- Hg2ZnSTe2 in I-4m2, (100) surface, 8.7 Å film: HSE06 calculated band gap 1.33 eV
- Sb2SnSr2 in P4/mbm, No. 127: LDA calculated band gap 0.00 eV
- Ga2Nb3W3 in R32, No. 155: SevenNet-l3i5 (machine-learned potential) energy of formation -0.14 eV/atom
- CoV8 in I4/mmm, No. 139, (110) slab, slab thickness = 18.5 Å: GAM density of states within about 0.2 eV of the Fermi level 1.249 states/eV per atom
- CoGe2PdSi2 in R3m, No. 160: HSE06 calculated band gap 0.00 eV
- B2GaP2Sb in P3m1, No. 156, (11-20) slab, slab thickness = 3.6 Å: HSEsol electron affinity 3.86 eV
- Mn6CN2 in P-31m: HSE06 calculated band gap 0.00 eV
- Hf3PbZn2 in P4/mmm, No. 123: PBEsol bulk modulus 108 GPa
- RuV3 in Cmcm, No. 63, point defect Ta(V) (site 1 of 2), 16.7% Ta doping: mBEEF density of states within about 0.4 eV of the Fermi level 0.654 states/eV per atom
- Be8Hf3Zr in Fmmm, No. 69: optB86b-vdW calculated band gap 0.00 eV
- PdV5 in C2/m, No. 12, (110) slab, slab thickness = 11.4 Å: r2SCAN+SOC work function 3.67 eV
- PtTa in P4/mmm, No. 123: HSE12s calculated band gap 0.00 eV; vs expt.: PtTa (phase not stated): band gap = 0 eV (a metal, no gap)
- PtTiY in P-62m, No. 189: r2SCAN density 8.909 g/cm³, mean distance to the nearest neighbour 2.709 Å, lattice constant a 6.806 Å, lattice constant c 4.625 Å, mean distance from Y to its 15 nearest neighbours 3.292 Å
- HfS3SeTa in Pm, No. 6, two-dimensional structure, number of layers: 3: r2SCAN+D3(BJ) (remark: doubtful) work function 5.21 eV
- selenium dioxide in P212121, No. 19, point defect In(Se), 1 in every 8 substituted: HSE06+D3 calculated widest gap near the Fermi level 2.478 eV, calculated gap between filled and empty levels 1.461 eV, net spin moment of the cell 1 μB, largest spin moment on one atom 0.218 μB
- C3Si7 in Cm, No. 8: GFN1-xTB (tight binding) density of states within about 0.4 eV of the Fermi level 0.098 states/eV per atom
- Bi2FeO6 in P42/mnm, No. 136: PBEsol density of states within about 0.4 eV of the Fermi level 0.394 states/eV per atom, spin polarisation near the Fermi level -10.80 %, largest spin moment on one atom 1.722 μB
- AlTi2W in Fm-3m, No. 225: HSE06 density of states within about 0.4 eV of the Fermi level 0.507 states/eV per atom
- Ba2SnTe3 in P-3m1, (11-20) surface, 4.8 Å film: PBEsol calculated band gap 1.80 eV
- CV2 in P-3m1, No. 164, point defect Bi(V), 8.33% Bi doping: r2SCAN density of states within about 0.4 eV of the Fermi level 0.516 states/eV per atom
- Cd3Ga4PtSr2 in P-4m2, No. 115: r2SCAN (remark: doubtful: the k-mesh, or the interpolation on it, may be too coarse) lattice constant a 4.581 Å, lattice constant c 10.86 Å
- Ca4Mg in I4/m, No. 87, (110) slab, slab thickness = 20.3 Å: HISS (remark: doubtful: it includes the strain energy of another functional's geometry) surface energy 0.49 J/m2
- BaBrH5O3 in P4/nmm, No. 129, point defect S(Br), 1 in every 4 substituted: DD-RSH-CAM (remark: doubtful) calculated widest gap near the Fermi level 3.788 eV
- Au4IrRhZn10 in Cmmm, No. 65: SCAN+rVV10 (remark: doubtful: it includes the strain energy of another functional's geometry) energy of formation -0.25 eV/atom